First-principles data

amorphous mixed oxide of indium, gallium and zinc in the atomic proportions 2:3:1, O atom (bonded to 1 In, 2 Ga and 1 Zn; 2.56 Å from the defect) at an O vacancy (charge 0; the missing O was bonded to 1 In and 2 Ga; nearest metals Ga at 1.4 Å, Ga at 1.7 Å, In at 2.3 Å, Ga at 3.5 Å and Zn at 3.6 Å) / r²SCAN (remark: such values missed their lab check; a learned potential made the glass) / NQCC C_Q for ¹⁷O 2.83 MHz / quadrupolar asymmetry parameter η<sub>Q</sub> 0.87
decomposition of adsorbed Mo(PF<sub>3</sub>)<sub>4</sub> to adsorbed Mo(PF<sub>3</sub>)<sub>3</sub> and adsorbed PF<sub>3</sub> on the Mo(110) surface / harmonic transition-state theory on RPBE//rev-vdW-DF2 (remark: an earlier saddle may be higher) / log10 k<sub>fwd</sub> (s⁻¹) at 200 °C 9.8 / log10 k<sub>fwd</sub> (s⁻¹) at 300 °C 10.3 / log10 k<sub>fwd</sub> (s⁻¹) at 400 °C 10.6 / lg(k<sub>rev</sub>/s⁻¹) at 300 °C, site-normalised, unit coverages 2.5
gaseous SnH2(NMe3), name: dihydrido(trimethylamine)tin / binary-encounter-Bethe (BEB) theory on Hartree-Fock orbitals with an ωB97M-V threshold (remark: not checked against measurements) / electron-impact TICS at 8 eV 0.253 Å² / electron-impact TICS at 10 eV 1.20 Å² / electron-impact TICS at 12 eV 2.33 Å² / electron-impact TICS at 15 eV 4.00 Å² / electron-impact TICS at 20 eV 7.32 Å² / electron-impact TICS at 30 eV 12.0 Å²
oxygen vacancy in amorphous indium–gallium–zinc oxide (In:Ga:Zn atomic ratio 10:1:1), 177-atom sample no. 5, Fermi level at the conduction band minimum, against ½O2 / HISS (remark: a learned potential made the glass; not checked against measurements) / formation energy at the most stable site in charge state +2 2.34 eV / formation energy at the most stable site in charge state 0 2.35 eV
thermal (plasma-free) ALD of Ru on Ru(0001), RuF5 + N2H4 chemistry, doses: 10 Pa for 2 s then 100 Pa for 10 s, with 5 s purges / a mean-field microkinetic model on optB88-vdW//rev-vdW-DF2 (worse than guessing on published processes) (remark: this model missed its lab check; the window has gaps) / maximum deposition temperature within the ALD window, scanned from 50 to 400 °C 400 °C
Ni5Al3 in Cmmm, Ni on Al's site, site of multiplicity 2 and symmetry mmm, with the a axis shorter than b / PBEsol + dilute-defect thermodynamics with r2SCAN vibrations (remark: not checked against measurements) / log10 of the equilibrium defect site fraction (per lattice site) at 400 °C, on-stoichiometry -4.0 / log10 c<sub>eq</sub> (per lattice site) at 400 °C, Al-rich by 0.2 at.% -5.3 / log10 c<sub>eq</sub> (per lattice site) at 400 °C, Ni-rich by 0.2 at.% -2.7
aqueous oxidation of the Si-H bond of SiH-H on an edge of a ten-atom cage cut from silicon and capped with H, as on a (100) face (a cluster model of silicon) by peracetic acid, 3 further explicit waters, etchant at 1 mol/L, multistep oxidation / LC-ωPBE-D3(BJ)/SMD//B3LYP-D4 (remark: this method missed its lab check; in ωB97M-V/SMD it lies below a neighboring minimum, so is no barrier from that side) / ΔG<sub>TS1</sub> vs. isolated reactants (Si–O bond making plus 2 H transfers, T = 25 °C) 93.6 kJ/mol
alpha-quartz SiO<sub>2</sub> in P3<sub>2</sub>21, No. 154, Sn substitutional on Si neighboring a C substitutional on Si, charge 0, C1 symmetry / PBEsol at r2SCAN's lattice (remark: the structure may be metastable in r2SCAN) / average distance between the defect C atom and 4 neighboring O atoms 1.395 Å
reaction SiCH2CHCH2* → CH2CHCH2* + Si* on Si-terminated MnP-type RhSi(011) (axes b < a < c) / harmonic transition-state theory on r2SCAN+rVV10//rev-vdW-DF2 (remark: the same calculation in rev-vdW-DF2 missed its lab check on barriers; no saddle was found on the path) / log10 k<sub>fwd</sub> (s⁻¹) at 200 °C 10.0 / log10 k<sub>fwd</sub> (s⁻¹) at 300 °C 10.8 / log10 k<sub>fwd</sub> (s⁻¹) at 400 °C 11.3 / lg(k<sub>rev</sub>/s⁻¹) at 300 °C, site-normalised, unit coverages 10.7
bare Ru(0001) surface relative to amorphous SiO<sub>2</sub> with 4.1 OH nm⁻², initial uptake of tris(tert-butoxy)(hydroxy)silane with no inhibitor, precursor at 10 Pa / transition-state theory on rev-vdW-DF2//r2SCAN+rVV10 (no better than guessing on published processes) (remark: this method missed its lab check on sticking probabilities; first steps on ideal surfaces, not a film's selectivity; one patch of a glass that a learned potential made; the limits are for a further step that takes 1 s or no time; the slab has a lower form; this approach missed its lab check on selectivity) / minimum log10 ratio of the uptake rate on Ru(0001) to that on SiO<sub>2</sub> at 150 °C 0.0 / minimum log10 ratio of the uptake rate on Ru(0001) to that on SiO<sub>2</sub> at 250 °C 5.5 / minimum log10 ratio of the uptake rate on Ru(0001) to that on SiO<sub>2</sub> at 350 °C 5.8 / upper limit of log10 of the uptake rate on Ru(0001) over that on SiO<sub>2</sub> at 150 °C 5.4 / upper limit of log10 of the uptake rate on Ru(0001) over that on SiO<sub>2</sub> at 250 °C 7.8 / upper limit of log10 of the uptake rate on Ru(0001) over that on SiO<sub>2</sub> at 350 °C 7.7
H at an interstitial site in amorphous In-Ga-Zn oxide (In:Ga:Zn = 1:1:4 at. ratio), 156-atom sample no. 4, Fermi level at the conduction band minimum, against ½H2 / r²SCAN (remark: a learned potential made the glass; the activation energy is too high, to judge by measurements) / ΔE<sub>f</sub>(min) + ΔE<sub>m</sub>(long-range) for charge state +1 0.07 eV
an isolated pair of neutral Se and In atoms, lowest electronic state found, classical scattering by the repulsive part of the potential, by centre-of-mass energy / scalar-relativistic ωB97M-V (remark: not checked against measurements) / elastic momentum-transfer cross section Q<sub>m</sub> at 100 eV 4.67 Å² / elastic momentum-transfer cross section Q<sub>m</sub> at 300 eV 3.00 Å² / elastic momentum-transfer cross section Q<sub>m</sub> at 1000 eV 1.69 Å² / elastic momentum-transfer cross section Q<sub>m</sub> at 3000 eV 0.882 Å²
dissociative ionization of gaseous Ru(C<sub>2</sub>H<sub>4</sub>) by electron impact yielding Ru⁺ + C<sub>2</sub>H<sub>4</sub> + 2 e⁻ / B2GP-PLYP-D3(BJ)//ωB97X-D3(BJ) (remark: not checked against measurements; an atom's spin-orbit lowering may be too small) / thermodynamic energy threshold E<sub>thr</sub> at 0 K 8.71 eV
non-crystalline In-Zn oxide of metal composition In:Zn = 1:5, O atom (bonded to 1 In and 3 Zn at 1.90 to 2.30 Å), defect-free, quenched sample 1 / HSE06 on r2SCAN geometries (remark: such values missed their lab check; a learned potential made the glass) / NQCC C_Q for ¹⁷O -2.07 MHz
amorphous InGaZnO4 (cooled at 3 K/ps), Ga atom (neighbours O at 1.82, 1.84 and 1.88 Å; nearest metal Ga at 2.58 Å; 1.98 Å from the defect) with the most spin in its sphere at an O vacancy (charge +1; the missing O was bonded to 3 Ga; nearest metals Ga at 1.8 Å, Ga at 2.0 Å, Ga at 2.4 Å, Ga at 2.8 Å and Zn at 3.4 Å) / LAK on r2SCAN geometries (remark: not checked against measurements; a learned potential made the glass; the isotropic part lacks core polarization; this form is never the stable one in HSE06) / ⁶⁹Ga isotropic hyperfine coupling constant 1551 MHz / ⁶⁹Ga principal HFCC (smallest in magnitude) 1466 MHz / intermediate-magnitude principal value of the ⁶⁹Ga hyperfine tensor 1470 MHz / gallium-69 principal hyperfine parameter A of largest magnitude 1718 MHz
freestanding (010)-oriented monoclinic HfO<sub>2</sub> (P21/c) thin film with a thickness of 6 cation layers, with 1 NH3 taken up on each face per 26 Å² cell / PBEsol on r2SCAN+rVV10 geometries (remark: not checked against measurements) / surface energy γ (mean of both faces, relative to the crystal and free NH3 at 0 K) 0.94 J/m2 / excess energy over the bulk monoclinic (P21/c) polymorph and free NH<sub>3</sub> molecules at 0 K 258.0 meV per cation / mean NH<sub>3</sub> uptake energy per molecule, relative to the adsorbate-free film (negative if downhill) -0.883 eV